Calculated properties

tetragonal GaZrSe (P4/nmm), neutral gallium-on-zirconium antisite, 24 atoms per supercell by PBEsol → density of states within about 0.4 eV of the Fermi level 0.481 states/eV per atom
cubic AuNi3C (Pm-3m), substitutional nitrogen impurity at the carbon site, 1-in-7 replacement by PBEsol → density of states within about 0.4 eV of the Fermi level 0.923 states/eV per atom, net spin moment of the cell 0.000 μB, largest spin moment on one atom 0.000 μB
eta2-CuAl by v2-sregTM (remark: doubtful) → density of states within about 0.4 eV of the Fermi level 0.196 states/eV per atom
orthorhombic NiPtCo5Fe5 (Imm2), neutral nickel-on-cobalt antisite (site 3 of 5), 24 atoms per supercell by PBEsol → density of states within about 0.4 eV of the Fermi level 0.906 states/eV per atom, spin polarisation near the Fermi level -58.42 %, net spin moment of the cell 45.43 μB, largest spin moment on one atom 2.912 μB
MgCdSSe (P4/mmm) by HSE06 → density of states within about 0.4 eV of the Fermi level 0.025 states/eV per atom
trigonal Ti6GeSi2 (P31m), neutral germanium vacancy, 54 atoms per supercell by r²SCAN+SOC → density of states within about 0.4 eV of the Fermi level 0.684 states/eV per atom
tetragonal Sn2NiSrGe (I4mm), neutral germanium vacancy, 25 atoms per supercell by r²SCAN+rVV10 → density of states within about 0.4 eV of the Fermi level 0.363 states/eV per atom
tetragonal ZnCo2Ge (P4/mmm), substitutional palladium impurity at the cobalt site, 1-in-16 replacement by PBEsol (remark: doubtful: the cells may be in different spin or electronic states, so their differences needn't come from the stated change) → density of states within about 0.4 eV of the Fermi level 0.631 states/eV per atom
trigonal Co7Ru5 (P3m1) by PBEsol → density of states within about 0.4 eV of the Fermi level 1.117 states/eV per atom, spin polarisation near the Fermi level -15.59 %, largest spin moment on one atom 1.681 μB
rhombohedral GaCo3Mg2 (R-3m), neutral cobalt vacancy, 24 atoms per supercell by HISS → density of states within about 0.4 eV of the Fermi level 0.215 states/eV per atom, spin polarisation near the Fermi level 18.01 %, net spin moment of the cell 19.79 μB, largest spin moment on one atom 1.935 μB
orthorhombic MoWGe2Si2 (Amm2) by r²SCAN+SOC → density of states within about 0.4 eV of the Fermi level 0.147 states/eV per atom
tetragonal Sn5La8Te (I-4), neutral tin-on-lanthanum antisite (site 1 of 2), 28 atoms per supercell by r2SCAN → density of states within about 0.4 eV of the Fermi level 0.664 states/eV per atom
tetragonal AgRuY2C (P4/mmm), substitutional nitrogen impurity at the carbon site, 1-in-6 replacement by HSEsol → density of states within about 0.4 eV of the Fermi level 0.341 states/eV per atom
CaLa13Zr2 (Amm2), middle pair by r2SCAN → density of states within about 0.4 eV of the Fermi level 1.460 states/eV per atom
monoclinic Sn2AuCu2Ag (C2/c), substitutional magnesium impurity at the silver site, 1-in-6 replacement by rVV10 → density of states within about 0.4 eV of the Fermi level 0.339 states/eV per atom
hexagonal Zn3Rh2La (P6/mmm), neutral rhodium-on-zinc antisite, 36 atoms per supercell by r2SCAN → density of states within about 0.4 eV of the Fermi level 0.526 states/eV per atom
tetragonal GaNiSc2 (P4/mmm), neutral nickel vacancy, 32 atoms per supercell by r2SCAN → density of states within about 0.4 eV of the Fermi level 0.583 states/eV per atom
hexagonal In2CoZr3Hf3 (P-62m) by BEEF-vdW → density of states within about 0.4 eV of the Fermi level 1.071 states/eV per atom, energy of mixing from Zr6CoIn2 and Hf6CoIn2 in the P-62m structure 24.79 meV/atom
hexagonal PdTiGe (P-62m) by r2SCAN → density of states within about 0.4 eV of the Fermi level 0.584 states/eV per atom
tetragonal NbSiBi (P4/nmm) by HSE06 → density of states within about 0.4 eV of the Fermi level 0.222 states/eV per atom
Al2PAs (R-3m) by optB88-vdW → density of states within about 0.4 eV of the Fermi level 0.324 states/eV per atom
monoclinic Ru3Mo2Si3Ge2 (P2/m), neutral ruthenium vacancy (next to 2 Ge, 2 Mo, 4 Ru and 6 Si), 30 atoms per supercell by HSE06 → density of states within about 0.4 eV of the Fermi level 0.427 states/eV per atom
tetragonal Pd4Sr2As3 (I-4m2), substitutional cobalt impurity at the palladium site (3-fold site), 1-in-20 replacement by HSE06 → density of states within about 0.4 eV of the Fermi level 0.289 states/eV per atom
tetragonal AlHfC2 (P4/mmm), substitutional tin impurity at the aluminum site, 1-in-8 replacement by r²SCAN+SOC → density of states within about 0.4 eV of the Fermi level 0.483 states/eV per atom